Relaxed structures from a DFT study of interstitial F at the coincidence interface of IrAl(110) with Ta-terminated WC-type TaN(0001)

They can include metastable forms and reference structures, such as a clean host or a free molecule. Learned potentials proposed many of the starting structures, and made any amorphous part.

A slab (Al54FIr54N48Ta64), relaxed in r2SCAN with the first 50 atoms held:
221
Lattice="8.9807 4.2335 0 -8.9807 8.4671 0 0 0 34.85" pbc="T T F"
N -1.95 5.707 13.745
N 2.542 7.819 13.743
N -0.244 8.087 13.735
N -3.048 8.346 13.741
N 0.279 0.396 13.771
N 4.77 2.49 13.796
N 1.943 2.751 13.801
N -0.867 3.027 13.798
N 6.431 4.882 13.774
N 3.621 5.139 13.768
N 0.834 5.423 13.755
N -4.744 5.977 13.754
N 5.324 7.54 13.77
N -5.87 8.606 13.757
N 1.433 10.465 13.773
N -1.383 10.711 13.787
Ta 7.754 3.913 15.245
Ta 4.907 4.146 15.25
Ta 2.093 4.402 15.232
Ta -0.686 4.708 15.226
Ta -3.432 4.993 15.222
Ta 3.816 6.78 15.239
Ta 1.089 7.094 15.209
Ta -1.684 7.385 15.189
Ta -4.498 7.653 15.209
Ta -7.346 7.911 15.234
Ta 2.78 9.493 15.228
Ta -0.026 9.739 15.248
Ta 3.264 1.744 15.273
Ta 0.398 1.987 15.285
Ta 6.559 6.486 15.271
Ta -2.857 9.975 15.262
Ir -1.328 6.019 17.545
Ir 1.797 1.844 17.639
Al -2.725 3.888 17.629
Al 6.279 3.965 17.634
Ir 1.757 6.003 17.62
Ir -4.348 6.069 17.555
Al 3.213 8.14 17.605
Al -5.789 8.193 17.612
Al -2.82 8.19 17.594
Al 0.174 8.168 17.595
Ir -4.238 10.334 17.624
Ir -1.291 10.347 17.609
Ir 1.663 10.329 17.58
Al 0.239 12.428 17.623
Ir -1.173 1.817 17.67
Al 0.322 3.906 17.663
Al 3.326 3.947 17.651
Ir 4.801 6.023 17.682
F 1.231 8.748 4.956
Ta 3.282 1.809 6.504
Ta 0.472 2.082 6.509
Ta -2.325 2.334 6.508
Ta 7.78 3.915 6.513
Ta 4.971 4.176 6.511
Ta 2.162 4.471 6.51
Ta -0.644 4.732 6.504
Ta -3.473 4.968 6.508
Ta 3.864 6.815 6.523
Ta 1.034 7.119 6.469
Ta -1.801 7.35 6.516
Ta -4.597 7.62 6.51
Ta -7.388 7.917 6.527
Ta 2.698 9.475 6.472
Ta -0.074 9.736 6.478
Ta -2.883 9.998 6.509
N 0.283 0.402 7.992
N 4.777 2.512 7.981
N 1.969 2.783 7.982
N -0.838 3.046 7.981
N 6.462 4.891 7.985
N 3.655 5.157 7.989
N 0.846 5.434 7.969
N -1.965 5.687 7.979
N -4.776 5.95 7.967
N 5.339 7.539 7.987
N 2.533 7.803 7.974
N -0.28 8.069 7.971
N -3.088 8.335 7.982
N -5.891 8.604 7.988
N 1.408 10.46 7.977
N -1.393 10.712 7.97
Ta 3.281 1.803 9.416
Ta 0.473 2.067 9.418
Ta -2.331 2.327 9.416
Ta 7.771 3.917 9.417
Ta 4.965 4.179 9.418
Ta 2.157 4.446 9.412
Ta -0.649 4.711 9.408
Ta -3.455 4.974 9.407
Ta 3.842 6.826 9.414
Ta 1.037 7.093 9.396
Ta -1.769 7.358 9.405
Ta -4.577 7.623 9.408
Ta -7.384 7.888 9.418
Ta 2.721 9.475 9.399
Ta -0.086 9.741 9.401
Ta -2.892 10.004 9.412
N 0.282 0.395 10.878
N 4.775 2.51 10.876
N 1.965 2.773 10.877
N -0.842 3.038 10.876
N 6.456 4.889 10.879
N 3.649 5.152 10.875
N 0.844 5.421 10.865
N -1.96 5.686 10.862
N -4.765 5.953 10.861
N 5.336 7.536 10.871
N 2.533 7.805 10.859
N -0.269 8.073 10.854
N -3.079 8.338 10.861
N -5.887 8.6 10.87
N 1.412 10.453 10.863
N -1.395 10.715 10.87
Ta 3.278 1.799 12.336
Ta 0.464 2.062 12.34
Ta -2.342 2.325 12.335
Ta 7.767 3.916 12.337
Ta 4.955 4.175 12.337
Ta 2.148 4.439 12.328
Ta -0.653 4.707 12.321
Ta -3.453 4.978 12.317
Ta 3.838 6.826 12.322
Ta 1.04 7.096 12.307
Ta -1.759 7.364 12.303
Ta -4.567 7.629 12.314
Ta -7.38 7.891 12.329
Ta 2.727 9.481 12.315
Ta -0.077 9.747 12.32
Ta -2.887 10.007 12.328
Al -5.768 6.038 19.7
Al -2.776 6.035 19.68
Al 0.229 6.04 19.685
Al 3.242 6.046 19.731
Ir -1.275 8.158 19.735
Ir 1.72 8.159 19.737
Al -2.746 10.283 19.749
Al 0.231 10.278 19.724
Al 0.267 1.815 19.78
Al 3.255 1.817 19.77
Ir -1.245 3.923 19.772
Ir 1.762 3.918 19.798
Ir 4.756 3.924 19.818
Ir 7.74 3.936 19.812
Al 6.251 6.048 19.768
Ir -7.24 8.174 19.785
Ir -4.259 8.169 19.756
Ir 4.725 8.161 19.754
Ir -4.252 6.044 21.843
Ir -1.258 6.045 21.839
Ir -1.248 1.817 21.889
Ir 1.748 1.809 21.891
Al -2.753 3.933 21.869
Al 0.247 3.933 21.882
Al 3.246 3.929 21.896
Al 6.239 3.926 21.9
Ir 1.737 6.047 21.852
Ir 4.735 6.05 21.875
Al -5.743 8.156 21.88
Al -2.754 8.153 21.866
Al 0.237 8.155 21.856
Al 3.23 8.161 21.859
Ir -4.24 10.269 21.884
Ir -1.251 10.268 21.868
Ir 1.737 10.273 21.852
Al 0.248 12.392 21.893
Al 0.247 1.81 24.012
Al 3.242 1.807 24.011
Ir -1.253 3.932 23.967
Ir 1.742 3.93 23.974
Ir 4.737 3.926 23.981
Ir 7.731 3.923 23.98
Al -5.743 6.041 23.989
Al -2.751 6.043 23.985
Al 0.241 6.045 23.986
Al 3.235 6.046 23.995
Al 6.231 6.046 24.006
Ir -7.238 8.155 23.975
Ir -4.246 8.154 23.968
Ir -1.253 8.156 23.96
Ir 1.738 8.16 23.957
Ir 4.732 8.164 23.962
Al -2.747 10.271 24.006
Al 0.245 10.272 23.997
Ir -4.246 6.041 26.04
Ir -1.253 6.043 26.039
Ir 1.74 6.045 26.041
Ir 4.733 6.044 26.047
Ir -1.251 10.273 26.048
Ir 1.742 10.273 26.044
Ir -1.253 1.81 26.051
Ir 1.742 1.808 26.053
Al -2.751 3.928 26.14
Al 0.244 3.928 26.144
Al 3.238 3.927 26.148
Al -5.742 8.156 26.146
Al -2.749 8.156 26.141
Al 0.244 8.158 26.138
Al 3.237 8.16 26.137
Ir -4.244 10.273 26.053
Al 0.246 12.391 26.149
Al 6.232 3.925 26.151
Ir -1.254 3.926 28.125
Ir 1.74 3.926 28.127
Ir 4.734 3.925 28.13
Ir 7.73 3.924 28.131
Ir -7.238 8.156 28.13
Ir -4.244 8.156 28.127
Ir -1.252 8.157 28.124
Ir 1.742 8.158 28.122
Ir 4.734 8.159 28.123
Al -5.742 6.041 28.345
Al -2.749 6.041 28.342
Al 0.244 6.043 28.342
Al 3.236 6.043 28.345
Al 6.23 6.043 28.348
Al 0.246 10.273 28.348
Al 0.244 1.809 28.351
Al 3.239 1.808 28.351
Al -2.748 10.274 28.351

A slab (Al54FIr54N48Ta64), relaxed in r2SCAN with the first 50 atoms held:
221
Lattice="8.9807 4.2335 0 -8.9807 8.4671 0 0 0 34.85" pbc="T T F"
N -1.95 5.707 13.745
N 2.542 7.819 13.743
N -0.244 8.087 13.735
N -3.048 8.346 13.741
N 0.279 0.396 13.771
N 4.77 2.49 13.796
N 1.943 2.751 13.801
N -0.867 3.027 13.798
N 6.431 4.882 13.774
N 3.621 5.139 13.768
N 0.834 5.423 13.755
N -4.744 5.977 13.754
N 5.324 7.54 13.77
N -5.87 8.606 13.757
N 1.433 10.465 13.773
N -1.383 10.711 13.787
Ta 7.754 3.913 15.245
Ta 4.907 4.146 15.25
Ta 2.093 4.402 15.232
Ta -0.686 4.708 15.226
Ta -3.432 4.993 15.222
Ta 3.816 6.78 15.239
Ta 1.089 7.094 15.209
Ta -1.684 7.385 15.189
Ta -4.498 7.653 15.209
Ta -7.346 7.911 15.234
Ta 2.78 9.493 15.228
Ta -0.026 9.739 15.248
Ta 3.264 1.744 15.273
Ta 0.398 1.987 15.285
Ta 6.559 6.486 15.271
Ta -2.857 9.975 15.262
Ir -1.328 6.019 17.545
Ir 1.797 1.844 17.639
Al -2.725 3.888 17.629
Al 6.279 3.965 17.634
Ir 1.757 6.003 17.62
Ir -4.348 6.069 17.555
Al 3.213 8.14 17.605
Al -5.789 8.193 17.612
Al -2.82 8.19 17.594
Al 0.174 8.168 17.595
Ir -4.238 10.334 17.624
Ir -1.291 10.347 17.609
Ir 1.663 10.329 17.58
Al 0.239 12.428 17.623
Ir -1.173 1.817 17.67
Al 0.322 3.906 17.663
Al 3.326 3.947 17.651
Ir 4.801 6.023 17.682
Ta 3.279 1.808 6.509
Ta 0.472 2.071 6.51
Ta -2.334 2.334 6.508
Ta 7.769 3.925 6.509
Ta 4.963 4.188 6.51
Ta 2.157 4.451 6.507
Ta -0.649 4.716 6.504
Ta -3.456 4.981 6.502
Ta 3.841 6.833 6.505
Ta 1.035 7.098 6.501
Ta -1.772 7.364 6.5
Ta -4.579 7.629 6.502
Ta -7.386 7.894 6.506
Ta 2.719 9.481 6.502
Ta -0.088 9.746 6.503
Ta -2.895 10.011 6.506
N 0.283 0.398 7.984
N 4.774 2.515 7.984
N 1.967 2.778 7.985
N -0.839 3.042 7.984
N 6.457 4.895 7.985
N 3.651 5.159 7.983
N 0.845 5.423 7.979
N -1.96 5.689 7.976
N -4.766 5.955 7.976
N 5.336 7.54 7.98
N 2.531 7.806 7.976
N -0.275 8.072 7.974
N -3.082 8.338 7.976
N -5.89 8.602 7.98
N 1.408 10.454 7.978
N -1.399 10.719 7.981
Ta 3.28 1.801 9.415
Ta 0.472 2.064 9.418
Ta -2.334 2.328 9.415
Ta 7.771 3.918 9.416
Ta 4.963 4.18 9.416
Ta 2.157 4.444 9.413
Ta -0.649 4.709 9.408
Ta -3.453 4.975 9.406
Ta 3.842 6.826 9.409
Ta 1.038 7.092 9.403
Ta -1.768 7.358 9.401
Ta -4.575 7.624 9.405
Ta -7.383 7.888 9.412
Ta 2.722 9.475 9.405
Ta -0.084 9.741 9.408
Ta -2.892 10.005 9.411
N 0.283 0.394 10.876
N 4.774 2.51 10.875
N 1.964 2.772 10.877
N -0.843 3.036 10.876
N 6.455 4.889 10.878
N 3.649 5.152 10.874
N 0.844 5.419 10.866
N -1.959 5.687 10.861
N -4.762 5.955 10.861
N 5.335 7.536 10.869
N 2.534 7.805 10.861
N -0.269 8.073 10.857
N -3.077 8.337 10.859
N -5.888 8.599 10.867
N 1.413 10.454 10.865
N -1.396 10.717 10.87
Ta 3.278 1.799 12.335
Ta 0.464 2.061 12.34
Ta -2.342 2.325 12.334
Ta 7.767 3.916 12.336
Ta 4.955 4.175 12.337
Ta 2.148 4.439 12.328
Ta -0.653 4.707 12.321
Ta -3.453 4.978 12.316
Ta 3.838 6.826 12.322
Ta 1.041 7.096 12.309
Ta -1.759 7.364 12.303
Ta -4.567 7.629 12.313
Ta -7.38 7.891 12.328
Ta 2.728 9.482 12.316
Ta -0.077 9.747 12.321
Ta -2.888 10.007 12.328
Al -5.768 6.038 19.699
Al -2.776 6.035 19.68
Al 0.23 6.04 19.685
Al 3.244 6.046 19.731
Ir -1.275 8.158 19.735
Ir 1.72 8.159 19.736
Al -2.746 10.283 19.749
Al 0.231 10.278 19.723
Al 0.266 1.815 19.781
Al 3.253 1.817 19.77
Ir -1.245 3.923 19.773
Ir 1.762 3.918 19.798
Ir 4.756 3.924 19.817
Ir 7.739 3.936 19.814
Al 6.251 6.048 19.769
Ir -7.241 8.174 19.784
Ir -4.259 8.169 19.755
Ir 4.726 8.161 19.754
Ir -4.252 6.044 21.84
Ir -1.258 6.044 21.841
Ir 1.737 10.273 21.85
Ir -1.248 1.816 21.895
Ir 1.746 1.81 21.893
Al -2.752 3.932 21.868
Al 0.248 3.932 21.881
Al 3.246 3.929 21.894
Al 6.238 3.927 21.9
Ir 1.738 6.046 21.851
Ir 4.738 6.05 21.877
Al -5.744 8.157 21.876
Al -2.753 8.154 21.865
Al 0.236 8.155 21.856
Al 3.231 8.16 21.855
Ir -4.241 10.27 21.882
Ir -1.252 10.268 21.869
Al 0.248 12.393 21.892
Al 0.238 1.81 24.03
Al 3.239 1.808 24.011
Ir -1.252 3.927 23.972
Ir 1.743 3.928 23.972
Ir 4.737 3.927 23.979
Ir 7.73 3.927 23.984
Al -5.743 6.04 23.983
Al -2.751 6.045 23.983
Al 0.245 6.047 23.986
Al 3.238 6.045 23.995
Al 6.24 6.046 24.024
Ir -7.24 8.155 23.97
Ir -4.249 8.154 23.963
Ir -1.253 8.155 23.961
Ir 1.742 8.16 23.952
Ir 4.734 8.163 23.957
Al -2.75 10.27 24.006
Al 0.246 10.27 23.995
Ir -4.25 6.041 26.036
Ir 1.747 6.046 26.04
Ir 4.734 6.045 26.049
Ir -1.252 6.052 26.027
Ir -1.252 10.262 26.035
Ir 1.746 10.273 26.038
Ir -1.252 1.81 26.129
Ir 1.742 1.807 26.055
Al -2.759 3.927 26.126
Al 0.256 3.927 26.13
Al 3.238 3.927 26.147
Al 6.221 3.926 26.138
Al -5.745 8.157 26.135
Al -2.757 8.156 26.136
Al 0.253 8.158 26.132
Al 3.241 8.159 26.127
Ir -4.251 10.272 26.052
Al 0.254 12.391 26.136
Ir 7.727 3.777 28.091
Ir 1.734 3.917 28.125
Ir 4.741 3.935 28.129
Ir -1.25 4.077 28.084
Ir 4.741 8.147 28.116
Ir -7.244 8.167 28.124
Ir -4.267 8.156 28.125
Ir -1.251 8.157 28.114
Ir 1.765 8.159 28.12
Al -2.783 6.08 28.344
Al 0.233 1.807 28.401
Al 3.23 1.816 28.373
Al -5.742 6.041 28.356
Al 3.245 6.035 28.367
Al 6.243 6.042 28.4
Al 0.283 6.081 28.352
Al -2.786 10.236 28.36
Al 0.28 10.237 28.351
F -1.255 1.836 29.655

A slab (Al54FIr54N48Ta64), relaxed in r2SCAN with the first 50 atoms held:
221
Lattice="8.9807 4.2335 0 -8.9807 8.4671 0 0 0 34.85" pbc="T T F"
N -1.95 5.707 13.745
N 2.542 7.819 13.743
N -0.244 8.087 13.735
N -3.048 8.346 13.741
N 0.279 0.396 13.771
N 4.77 2.49 13.796
N 1.943 2.751 13.801
N -0.867 3.027 13.798
N 6.431 4.882 13.774
N 3.621 5.139 13.768
N 0.834 5.423 13.755
N -4.744 5.977 13.754
N 5.324 7.54 13.77
N -5.87 8.606 13.757
N 1.433 10.465 13.773
N -1.383 10.711 13.787
Ta 7.754 3.913 15.245
Ta 4.907 4.146 15.25
Ta 2.093 4.402 15.232
Ta -0.686 4.708 15.226
Ta -3.432 4.993 15.222
Ta 3.816 6.78 15.239
Ta 1.089 7.094 15.209
Ta -1.684 7.385 15.189
Ta -4.498 7.653 15.209
Ta -7.346 7.911 15.234
Ta 2.78 9.493 15.228
Ta -0.026 9.739 15.248
Ta 3.264 1.744 15.273
Ta 0.398 1.987 15.285
Ta 6.559 6.486 15.271
Ta -2.857 9.975 15.262
Ir -1.328 6.019 17.545
Ir 1.797 1.844 17.639
Al -2.725 3.888 17.629
Al 6.279 3.965 17.634
Ir 1.757 6.003 17.62
Ir -4.348 6.069 17.555
Al 3.213 8.14 17.605
Al -5.789 8.193 17.612
Al -2.82 8.19 17.594
Al 0.174 8.168 17.595
Ir -4.238 10.334 17.624
Ir -1.291 10.347 17.609
Ir 1.663 10.329 17.58
Al 0.239 12.428 17.623
Ir -1.173 1.817 17.67
Al 0.322 3.906 17.663
Al 3.326 3.947 17.651
Ir 4.801 6.023 17.682
Ta 3.279 1.807 6.509
Ta 0.472 2.071 6.51
Ta -2.334 2.334 6.508
Ta 7.769 3.925 6.51
Ta 4.963 4.188 6.51
Ta 2.157 4.451 6.507
Ta -0.649 4.716 6.504
Ta -3.456 4.981 6.502
Ta 3.841 6.833 6.505
Ta 1.035 7.098 6.501
Ta -1.772 7.364 6.5
Ta -4.579 7.629 6.502
Ta -7.386 7.894 6.507
Ta 2.719 9.481 6.502
Ta -0.088 9.746 6.503
Ta -2.895 10.011 6.506
N 0.283 0.398 7.984
N 4.774 2.515 7.984
N 1.967 2.778 7.985
N -0.839 3.041 7.984
N 6.457 4.895 7.985
N 3.651 5.159 7.983
N 0.846 5.423 7.979
N -1.96 5.689 7.976
N -4.766 5.955 7.976
N 5.336 7.54 7.98
N 2.531 7.806 7.977
N -0.275 8.072 7.974
N -3.082 8.338 7.976
N -5.89 8.602 7.98
N 1.408 10.454 7.978
N -1.399 10.719 7.981
Ta 3.28 1.801 9.416
Ta 0.472 2.064 9.418
Ta -2.334 2.328 9.415
Ta 7.771 3.918 9.416
Ta 4.963 4.18 9.416
Ta 2.157 4.444 9.413
Ta -0.649 4.709 9.409
Ta -3.453 4.975 9.406
Ta 3.842 6.826 9.409
Ta 1.038 7.092 9.403
Ta -1.768 7.358 9.401
Ta -4.575 7.624 9.405
Ta -7.383 7.888 9.412
Ta 2.722 9.475 9.405
Ta -0.084 9.741 9.408
Ta -2.892 10.005 9.412
N 0.283 0.394 10.876
N 4.774 2.51 10.876
N 1.964 2.772 10.877
N -0.843 3.036 10.876
N 6.455 4.889 10.878
N 3.649 5.152 10.874
N 0.844 5.419 10.866
N -1.959 5.687 10.861
N -4.762 5.955 10.861
N 5.335 7.536 10.87
N 2.534 7.805 10.862
N -0.269 8.073 10.857
N -3.077 8.337 10.859
N -5.888 8.599 10.868
N 1.413 10.454 10.865
N -1.396 10.717 10.871
Ta 3.278 1.799 12.335
Ta 0.464 2.061 12.34
Ta -2.342 2.325 12.334
Ta 7.767 3.916 12.336
Ta 4.955 4.175 12.337
Ta 2.148 4.439 12.328
Ta -0.653 4.707 12.321
Ta -3.453 4.978 12.316
Ta 3.838 6.826 12.322
Ta 1.041 7.096 12.309
Ta -1.759 7.364 12.303
Ta -4.567 7.629 12.313
Ta -7.38 7.891 12.328
Ta 2.728 9.482 12.316
Ta -0.077 9.747 12.321
Ta -2.888 10.007 12.328
Al -5.768 6.037 19.699
Al -2.775 6.035 19.68
Al 0.23 6.04 19.685
Al 3.243 6.045 19.732
Ir -1.274 8.158 19.735
Ir 1.72 8.158 19.738
Al -2.746 10.283 19.749
Al 0.23 10.277 19.723
Al 0.266 1.815 19.78
Al 3.255 1.817 19.77
Ir -1.244 3.923 19.771
Ir 1.762 3.917 19.8
Ir 4.755 3.924 19.818
Ir 7.74 3.936 19.812
Al 6.25 6.048 19.769
Ir -7.241 8.173 19.786
Ir -4.26 8.168 19.756
Ir 4.725 8.161 19.753
Ir -4.254 6.044 21.839
Ir -1.256 6.045 21.839
Ir -1.249 1.817 21.889
Ir 1.748 1.806 21.894
Al -2.753 3.932 21.865
Al 0.249 3.933 21.881
Al 3.247 3.93 21.896
Al 6.238 3.927 21.9
Ir 1.737 6.047 21.855
Ir 4.734 6.05 21.877
Al -5.744 8.155 21.879
Al -2.752 8.154 21.864
Al 0.236 8.155 21.856
Al 3.23 8.16 21.859
Ir -4.241 10.269 21.882
Ir -1.251 10.268 21.867
Ir 1.736 10.27 21.853
Al 0.248 12.391 21.893
Al 0.246 1.809 24.01
Al 3.241 1.807 24.011
Ir -1.252 3.933 23.961
Ir 1.743 3.933 23.978
Ir 4.735 3.928 23.98
Ir 7.729 3.923 23.977
Al -5.745 6.041 23.989
Al -2.753 6.045 23.972
Al 0.252 6.048 24.001
Al 3.232 6.047 24.007
Al 6.225 6.046 24.012
Ir -7.239 8.145 23.98
Ir -4.246 8.156 23.962
Ir -1.251 8.157 23.959
Ir 1.739 8.159 23.96
Ir 4.732 8.164 23.958
Al -2.747 10.273 24.004
Al 0.244 10.271 24
Ir -1.252 1.81 26.049
Ir 1.743 1.805 26.046
Ir -4.244 6.049 26.03
Ir -1.262 6.05 26.031
Ir -4.244 10.28 26.05
Ir -1.253 10.273 26.05
Al -2.74 3.927 26.119
Al 0.24 3.93 26.129
Al 6.234 3.929 26.145
Ir 4.729 6.045 26.056
Ir 1.749 6.058 26.086
Al -5.74 8.159 26.143
Al -2.752 8.163 26.129
Al 3.245 8.156 26.125
Ir 1.739 10.262 26.053
Al 0.245 12.389 26.146
Al 3.238 3.93 26.154
Al 0.241 8.161 26.154
Ir -1.253 3.92 28.118
Ir 1.716 3.915 28.111
Ir 4.745 3.937 28.132
Ir 7.73 3.929 28.129
Ir -7.241 8.175 28.124
Ir -4.233 8.175 28.124
Ir -1.277 8.156 28.125
Ir 4.765 8.18 28.08
Ir 1.781 8.275 28.119
Al 3.241 1.818 28.343
Al 0.189 6.038 28.271
Al -5.71 6.096 28.333
Al 0.237 10.289 28.348
Al 0.233 1.81 28.365
Al -2.752 6.047 28.352
Al 6.24 6.048 28.353
Al -2.749 10.29 28.362
Al 3.267 5.997 28.502
F 2.468 6.72 29.88

A slab (Al54FIr54N48Ta64), relaxed in r2SCAN with the first 50 atoms held:
221
Lattice="8.9807 4.2335 0 -8.9807 8.4671 0 0 0 34.85" pbc="T T F"
N -1.95 5.707 13.745
N 2.542 7.819 13.743
N -0.244 8.087 13.735
N -3.048 8.346 13.741
N 0.279 0.396 13.771
N 4.77 2.49 13.796
N 1.943 2.751 13.801
N -0.867 3.027 13.798
N 6.431 4.882 13.774
N 3.621 5.139 13.768
N 0.834 5.423 13.755
N -4.744 5.977 13.754
N 5.324 7.54 13.77
N -5.87 8.606 13.757
N 1.433 10.465 13.773
N -1.383 10.711 13.787
Ta 7.754 3.913 15.245
Ta 4.907 4.146 15.25
Ta 2.093 4.402 15.232
Ta -0.686 4.708 15.226
Ta -3.432 4.993 15.222
Ta 3.816 6.78 15.239
Ta 1.089 7.094 15.209
Ta -1.684 7.385 15.189
Ta -4.498 7.653 15.209
Ta -7.346 7.911 15.234
Ta 2.78 9.493 15.228
Ta -0.026 9.739 15.248
Ta 3.264 1.744 15.273
Ta 0.398 1.987 15.285
Ta 6.559 6.486 15.271
Ta -2.857 9.975 15.262
Ir -1.328 6.019 17.545
Ir 1.797 1.844 17.639
Al -2.725 3.888 17.629
Al 6.279 3.965 17.634
Ir 1.757 6.003 17.62
Ir -4.348 6.069 17.555
Al 3.213 8.14 17.605
Al -5.789 8.193 17.612
Al -2.82 8.19 17.594
Al 0.174 8.168 17.595
Ir -4.238 10.334 17.624
Ir -1.291 10.347 17.609
Ir 1.663 10.329 17.58
Al 0.239 12.428 17.623
Ir -1.173 1.817 17.67
Al 0.322 3.906 17.663
Al 3.326 3.947 17.651
Ir 4.801 6.023 17.682
Ta 3.279 1.808 6.509
Ta 0.472 2.071 6.51
Ta -2.334 2.334 6.508
Ta 7.769 3.925 6.51
Ta 4.963 4.188 6.51
Ta 2.157 4.451 6.507
Ta -0.649 4.716 6.504
Ta -3.456 4.981 6.502
Ta 3.841 6.833 6.505
Ta 1.035 7.098 6.501
Ta -1.772 7.364 6.5
Ta -4.579 7.629 6.502
Ta -7.386 7.894 6.507
Ta 2.719 9.481 6.502
Ta -0.088 9.747 6.503
Ta -2.895 10.011 6.506
N 0.283 0.398 7.984
N 4.774 2.515 7.984
N 1.967 2.778 7.985
N -0.839 3.042 7.984
N 6.457 4.895 7.986
N 3.651 5.159 7.983
N 0.845 5.423 7.979
N -1.96 5.689 7.976
N -4.766 5.955 7.976
N 5.336 7.54 7.98
N 2.531 7.806 7.977
N -0.275 8.072 7.975
N -3.082 8.338 7.976
N -5.89 8.602 7.981
N 1.408 10.454 7.978
N -1.399 10.719 7.981
Ta 3.28 1.801 9.416
Ta 0.472 2.064 9.418
Ta -2.334 2.328 9.415
Ta 7.771 3.918 9.416
Ta 4.963 4.18 9.416
Ta 2.157 4.444 9.413
Ta -0.649 4.709 9.409
Ta -3.453 4.975 9.406
Ta 3.842 6.826 9.409
Ta 1.037 7.092 9.403
Ta -1.768 7.358 9.401
Ta -4.575 7.624 9.405
Ta -7.383 7.888 9.412
Ta 2.722 9.475 9.405
Ta -0.084 9.741 9.408
Ta -2.892 10.005 9.412
N 0.283 0.394 10.876
N 4.774 2.51 10.876
N 1.964 2.772 10.877
N -0.843 3.036 10.876
N 6.455 4.889 10.878
N 3.648 5.152 10.874
N 0.844 5.419 10.866
N -1.959 5.687 10.861
N -4.762 5.955 10.861
N 5.335 7.536 10.87
N 2.534 7.805 10.862
N -0.269 8.073 10.857
N -3.077 8.337 10.859
N -5.888 8.599 10.868
N 1.413 10.454 10.865
N -1.396 10.717 10.871
Ta 3.278 1.799 12.335
Ta 0.464 2.061 12.34
Ta -2.342 2.325 12.334
Ta 7.767 3.916 12.336
Ta 4.955 4.175 12.337
Ta 2.148 4.439 12.328
Ta -0.653 4.707 12.321
Ta -3.453 4.978 12.316
Ta 3.838 6.826 12.322
Ta 1.041 7.096 12.309
Ta -1.759 7.364 12.303
Ta -4.567 7.629 12.313
Ta -7.38 7.891 12.328
Ta 2.728 9.482 12.316
Ta -0.077 9.747 12.321
Ta -2.888 10.007 12.328
Al -5.768 6.038 19.699
Al -2.776 6.035 19.679
Al 0.229 6.04 19.684
Al 3.242 6.046 19.73
Ir -1.275 8.158 19.735
Ir 1.72 8.159 19.736
Al -2.746 10.283 19.75
Al 0.23 10.278 19.724
Al 0.267 1.815 19.781
Al 3.255 1.817 19.771
Ir -1.244 3.923 19.771
Ir 1.762 3.918 19.798
Ir 4.756 3.924 19.818
Ir 7.74 3.936 19.812
Al 6.252 6.048 19.769
Ir -7.241 8.175 19.785
Ir -4.259 8.169 19.756
Ir 4.726 8.161 19.753
Ir -4.252 6.044 21.84
Ir -1.259 6.045 21.836
Ir 1.736 6.047 21.849
Ir 1.737 10.273 21.85
Ir -1.246 1.816 21.891
Ir 1.748 1.809 21.893
Al -2.752 3.932 21.867
Al 0.248 3.932 21.882
Al 3.246 3.929 21.895
Al 6.239 3.926 21.901
Ir 4.735 6.05 21.873
Al -5.743 8.157 21.879
Al -2.754 8.155 21.866
Al 0.236 8.156 21.854
Al 3.23 8.161 21.856
Ir -4.24 10.269 21.885
Ir -1.253 10.268 21.869
Al 0.248 12.392 21.894
Al 0.256 1.81 24.026
Al 3.241 1.807 24.019
Ir -1.253 3.93 23.965
Ir 1.743 3.932 23.972
Ir 4.735 3.929 23.979
Ir 7.731 3.923 23.979
Al -5.743 6.041 23.986
Al -2.75 6.043 23.981
Al 0.24 6.045 23.983
Al 3.234 6.046 23.992
Al 6.231 6.046 24.004
Ir -7.237 8.151 23.973
Ir -4.247 8.151 23.966
Ir -1.254 8.157 23.957
Ir 1.738 8.16 23.953
Ir 4.731 8.164 23.957
Al -2.756 10.272 24.021
Al 0.244 10.273 23.995
Ir -4.247 6.04 26.035
Ir -1.254 6.043 26.035
Ir 1.74 6.045 26.036
Ir 4.728 6.046 26.043
Ir -1.242 10.273 26.049
Ir 1.746 10.272 26.04
Ir -1.263 1.81 26.052
Ir 1.742 1.808 26.055
Al -2.753 3.928 26.133
Al 0.241 3.924 26.14
Al 3.237 3.912 26.149
Al 6.231 3.921 26.146
Al -5.741 8.17 26.146
Al -2.747 8.16 26.138
Al 0.246 8.157 26.131
Al 3.237 8.159 26.134
Ir -4.245 10.273 26.055
Al 0.247 12.395 26.144
Ir -1.264 3.927 28.12
Ir 1.738 3.913 28.116
Ir 4.732 3.911 28.119
Ir 7.729 3.924 28.126
Ir -7.237 8.17 28.118
Ir -4.244 8.168 28.116
Ir -1.242 8.156 28.119
Ir 1.737 8.158 28.118
Ir 4.737 8.159 28.119
Al 0.24 1.809 28.341
Al -5.742 6.042 28.32
Al 0.245 6.031 28.333
Al 3.235 6.041 28.321
Al 6.224 6.032 28.344
Al -2.752 6.052 28.333
Al -2.744 10.273 28.34
Al 0.251 10.284 28.344
Al 3.238 1.809 28.867
F 3.236 1.804 30.541
